First-principles data

Task: estimate the SCAN0 result for RbK2OCl (P4/mbm).
Answer: computed E_g 3.10 eV

Q: What does PBEsol give for the (11-20) face of PdNi2InSb (P3m1) (6.3 Å slab)?
A: The computed E_g is 0.00 eV.

Task: estimate the PBEsol result for AgBiSF2 (Cmcm).
Answer: computed E_g 2.15 eV

Q: What does PBEsol+D3(BJ) give for Sr2CaIn2As4 (C2/m)?
A: The computed E_g is 0.23 eV.

Q: What does HSE06 give for ZnSiO3 (R3c)?
A: The computed E_g is 5.85 eV.

Q: What does r²SCAN give for NbCo5 (Cmmm)?
A: The computed E_g is 0.00 eV.

Q: What does HSE12s give for the (010) face of MgZn2Te3 (Cc) (19.8 Å slab)?
A: The computed E_g is 2.75 eV.

Q: What does HSE06 give for a (10-10)-oriented film of Y3PSe2 (film thickness ~14 Å, {211}-oriented with respect to the parent cubic axes)?
A: The computed E_g is 0.00 eV.

Q: What does HSE06 give for the (110) face of Ca2Hf3O8 (C2/m) (16.4 Å slab) (remark: doubtful: the run may have ended in a false, metastable or unconverged electronic or spin state)?
A: The computed E_g is 5.36 eV.

Q: What does PBEsol+DMFT give for the (010) surface of MnNi5 (Cmmm) (10.5 Å film)?
A: The computed E_g is 0.00 eV.

Q: What does HSE06 give for AlB2PAs2 (Imm2)?
A: The computed E_g is 1.29 eV.

Q: What does r²SCAN give for the (010) face of Sn6SSe5 (C2/m) (12.6 Å slab)?
A: The computed E_g is 0.85 eV.

Q: What does HSE03 give for Al2NAs (Pmn21)?
A: The computed E_g is 0.00 eV.

Task: estimate the HSE06 result for Ti3Mo5 (Im-3m).
Answer: computed E_g 0.00 eV

Q: What does HSE06 give for the (010) face of Sc3CoCu2 (Cmmm) (6.7 Å slab)?
A: The computed E_g is 0.00 eV.

Q: What does HSE06 give for the (001) surface of Pd5Se2 (C2/c) (8.2 Å film)?
A: The computed E_g is 0.00 eV.